DFT results

At the SCAN level, Ba3Er2P4S16 in Pbcn (remark: 4f levels left out) shows a calculated Eg (direct) of 2.80 eV.